Simulation summary

According to DFT-LDA, ZrPtS₄ in P2/c has a calculated band gap of 0.9 eV.

According to CAM-B3LYP, Y₃CuSnSe₇ in P6₃ has a calculated band gap of 4.8 eV.

According to GGA-PBEsol, Ca₂Co₃Cd in R3̄m (remark: without LO-TO splitting) has a highest zone-center phonon of 231 cm-1.

According to HSE06 hybrid DFT, Al₆N₅As in R3 has a bulk modulus of 170 GPa.

At the r2SCAN+rVV10 level, LiCaCl₃ in Cmc2₁ (under +2.25% shear between [001] and [010]) shows a calculated smallest direct gap of 6.110 eV.

According to r2SCAN meta-GGA, α-B₂O₃ (relaxed from P31) has an energy relative to the P3121 structure of -0.01 meV/atom.

According to GGA-PBEsol, Na₂MgSnS₄ in I4̄2m has a static dielectric constant of 15.

At the r2SCAN meta-GGA level, CrRh in Amm2 shows a calculated band gap of 0.0 eV.

According to MACE-MPA-0 (machine-learned potential), Ba₄Sr₆NiPd in Pmmm has a volume of 49 Å³/atom.

At the BLYP level, In₂PbZrO₆ in R3 shows an electron effective mass of 1.00 m_e.

According to r2SCAN+rVV10, C₁₀H₈N₂ in P2₁/c (at 1.5 GPa) has a calculated smallest direct gap of 3.139 eV.

According to GGA-PBEsol, Mn2Al3Ga3 in Cmm2 has a density of 6.053 g/cm³, a mean distance to the nearest neighbour of 2.601 Å, a lattice constant a of 5.305 Å, a lattice constant b of 7.899 Å and a lattice constant c of 5.237 Å.

At the PET-OMAD-S (machine-learned potential) level, Zr₆SiAs₂ in P6̄2m shows a shear modulus (Hill average) of 60.03 GPa, a Young's modulus (Hill average) of 154.5 GPa, an elastic constant C11 of 201.9 GPa, an elastic constant C12 of 84.76 GPa, an elastic constant C13 of 87.65 GPa and an elastic constant C33 of 168.4 GPa.

At the GGA-PBEsol level, MnFeCo₃Ni₃ in C2/m (with the lattice vectors of MnFePd₃Ni₃) shows a mean distance to the nearest neighbour of 2.597 Å and a mean distance from the Co site to its 12 nearest neighbours of 2.608 Å.

At the r2SCAN meta-GGA level, Cu₁₂Ga₃Ge in Fmm2 ((100)-plane biaxial strain: +1%, cell clamped out of plane) shows a calculated band gap of 0.0 eV.

According to GGA-PBEsol, HfV₆P₄ in P6̄m2 has a density of states within about 0.4 eV of the Fermi level of 0.849 states/eV per atom, a shear modulus (Hill average) of 71.44 GPa, a Young's modulus (Hill average) of 192.5 GPa, an elastic constant C11 of 300.3 GPa, an elastic constant C12 of 200.4 GPa and an elastic constant C13 of 151.9 GPa.